Simulation summary

Formula & Symmetry & System & Method & Remark & Result \\
\hline
Pb2ZrTiO6 & R3m & As atom occupying a Ti lattice site (As(Ti)), in the growth that favours it most & r2SCAN with HSE06 band edges & - & formation energy at the VBM for charge state +1 -0.92 eV \\
Pb3GeO5 & P2_1 & Al atom occupying a Ge lattice site (Al(Ge)), in the growth that favours it most & r2SCAN with HSE06 band edges & further charges may be stable & formation energy at the VBM for charge state 0 1.41 eV; formation energy at the VBM for charge state -1 2.05 eV \\